compound	space group	functional	formation energy [eV/atom]
Cs2CaPbH6	P4/mmm	DFT-r2SCAN	-0.23
Nb₂BAs	P6̄m2, No. 187	DFT-r2SCAN	-0.36
Sr₂TlN	Cmcm, No. 63	rev-vdW-DF2	-0.61
InAlTeO₆	P312, No. 149	DFT-HSE06	-1.61
Li₂Mg₄Hf₉N₁₄	C2/m, No. 12	r2SCAN+rVV10	-1.69
La₄O₄SeS	P3̄m1, No. 164	DFT-r2SCAN	-3.43
Sr₂YH₇	Immm, No. 71	rev-vdW-DF2	-0.60
Li4Br3(ClO2)3	Pm	r2SCAN+rVV10	-0.80